Simulation summary

Crystal	Symmetry	Method	Remark	Calculated band gap [eV]
RbCuPuTe<sub>2</sub>Se	P2<sub>1</sub>/m	DFT-HSE06	-	0.00
Cs<sub>2</sub>Np<sub>3</sub>O<sub>8</sub>(SeO<sub>3</sub>)<sub>2</sub>	P-1	DFT-HSE06	-	3.41
WCrP	Pnma	DFT-r2SCAN	-	0.00
PaOI	C2/m	DFT-HSE06	-	0.69
Ca2CdIrO6	R-3	DFT-HSE06	-	1.88
KPrCr<sub>2</sub>O<sub>8</sub>	P-3m1	DFT-HSE06	4f levels left out	4.10
Ga2AlTe3	C2/m	r2SCAN+rVV10	-	1.26
TlMgPS<sub>4</sub>	P2<sub>1</sub>/m	DFT-HSE06	-	2.75